Simulation summary

Q: What does N12 give for HgCd2SSe2 in P3m1?
A: The bulk modulus K is 51 GPa.

Task: estimate the DFT-PBEsol result for ZnBeSi2As4 in I-4.
Answer: bulk modulus K 79 GPa

Task: estimate the SevenNet-l3i5 (machine-learned potential) result for NiHfC in P-62m.
Answer: bulk modulus K 269 GPa

Q: What does rigid-ion Morse (force field) give for Ca3Sr3GeO8 in C2/m?
A: The bulk modulus K is 91 GPa.

Q: What does PET-OMat-S (machine-learned potential) give for Mn3BeO6 in R3?
A: The bulk modulus K is 124 GPa.

Q: What does PET-OMat-S (machine-learned potential) give for CuV2C in R-3m?
A: The bulk modulus K is 158 GPa.

Q: What does DFT-PBEsol give for CuMo2Nb in P4/mmm?
A: The bulk modulus K is 225 GPa.

Task: estimate the PET-OMat-S (machine-learned potential) result for Au2VZr5 in P-4m2 (remark: not the ground state).
Answer: bulk modulus K 114 GPa

Q: What does MACE-MPA-0+D3(BJ) (machine-learned potential) give for Mg2BrI3 in Pm?
A: The bulk modulus K is 17 GPa.

Task: estimate the DFT-PBEsol result for K2Na3H5 in C2/m.
Answer: bulk modulus K 19 GPa

Task: estimate the rVV10 result for Sr3Na3AsSb2 in P-62m.
Answer: bulk modulus K 32 GPa

Task: estimate the DFT-PBEsol result for W3VN4 in Amm2.
Answer: bulk modulus K 393 GPa

Task: estimate the DFT-PBEsol result for InTi2B6 in R-3m.
Answer: bulk modulus K 223 GPa

Task: estimate the PET-MAD-S 1.6 (machine-learned potential) result for Ru3ZrSc2Si3 in Amm2.
Answer: bulk modulus K 158 GPa

Q: What does DFT-PBEsol give for CaZrN2 in R-3m?
A: The bulk modulus K is 175 GPa.

Task: estimate the DFT-HSE06 result for BaZn2GeAl in I4mm.
Answer: bulk modulus K 53 GPa

Task: estimate the DFT-PBEsol result for K3TeO3F3 in R3.
Answer: bulk modulus K 34 GPa

Q: What does PET-MAD-S 1.6 (machine-learned potential) give for In2GaAl2P5 in R3m?
A: The bulk modulus K is 73 GPa.

Task: estimate the DFT-PBEsol result for AlInNSb in P3m1.
Answer: bulk modulus K 72 GPa

Task: estimate the DFT-PBEsol result for Ag2HfMg in Fm-3m.
Answer: bulk modulus K 109 GPa

Task: estimate the SevenNet-0 (machine-learned potential) result for ZnCoCa2O2Se2 in P3m1 (remark: not the ground state).
Answer: bulk modulus K 64 GPa

Task: estimate the DFT-PBEsol result for Sn2SrCs2Se4 in C2/m.
Answer: bulk modulus K 22 GPa

Task: estimate the BEEF-vdW result for Rb2MgO2 in Ibam.
Answer: bulk modulus K 32 GPa

Task: estimate the DFT-PBEsol result for Rh5Ag2 in I4/mmm.
Answer: bulk modulus K 217 GPa